DFT results

Task: estimate the ωB97M-V//ωB97X-D3(BJ) result for the RuF3 + O⁺ dissociation channel of isolated RuOF3⁺ (remark: not checked against measurements).
Answer: dissociation energy at 0 K 6.36 eV

Task: estimate the ωB97M-V/C-PCM//B3LYP-D4 with no outer waters and a literature proton hydration energy result for the aqueous equilibrium [CrO2(O2)(OH)]⁻ ⇌ [CrO3(O2)]²⁻ + H⁺ (ligand, in any protonation state: peroxide) (remark: the same calculation in ωB97M-V/SMD missed its lab check).
Answer: pKa at 25 °C 21.7